Calculated properties

Calculations on a vacancy of Te in zinc-blende CdTe in F-43m (net spin 1 μB at charge +1 and 0 μB at charge 0) with DD-r2SCAN (remark: one charge is never the lowest (negative U); such values missed their lab check) yield a vertical photoionization energy for electron emission from charge state 0 of 1.74 eV and a vertical emission energy for recombination of a valence band hole with the defect in charge state 0 of 0.06 eV.
Calculations on an In atom (bonded to 6 O; 3.74 Å from the defect) at interstitial H (charge -1; as a hydroxyl; nearest metals Ga at 2.3 Å, In at 2.7 Å, Zn at 2.7 Å, In at 2.9 Å and In at 3.0 Å) in amorphous 2:1:3 indium-gallium-zinc oxide with LAK on r2SCAN geometries (remark: such values missed their lab check, which had only other elements; a learned potential made the glass; the structure isn't a minimum in HSE06; it may ionize in a larger cell; metals trap two of the electrons, and in HSE06 such forms are almost never as stable as charge +1) yield a nuclear quadrupole interaction constant C_Q(¹¹⁵In) of 212 MHz.
With rev-vdW-DF2, we obtain for the band of the antisymmetric C-H stretch of CH3 bonded to Si (6 modes per cell) at the reacting site before the step O-SiMe3* + AlMe2(OiPr) → O-AlMe(OiPr)* + SiMe4 (earlier: SiMe3(NMe2) binds at O-H and loses NMe2 as HNMe2) on Q³ α-cristobalite SiO2(101) surface (4.9 SiOH nm⁻²) (1.6 nm² per periodic cell) (remark: such values missed their lab check in r2SCAN+rVV10) an intensity-weighted ⟨ν̃_harm⟩ of 3010 cm⁻¹.
With HSE06 on r2SCAN geometries, we obtain for a Zn atom (bonded to 4 O; to 5 O without the defect; 2.64 Å from the defect) at an O vacancy (charge +2; the missing O was bonded to 2 In and 1 Ga; nearest metals Ga at 2.3 Å, In at 2.5 Å, Zn at 2.6 Å, In at 2.9 Å and Zn at 3.2 Å) in a-InGaZnO4 obtained at a quenching rate of 3 K ps⁻¹ (remark: such values missed their lab check; a learned potential made the glass; includes a lasting rearrangement of the glass) a C_Q(⁶⁷Zn) of 36.4 MHz.